We ran HSE12 on As2Ga2InP (Cm, #8) and found that its computed smallest direct gap is 1.480 eV.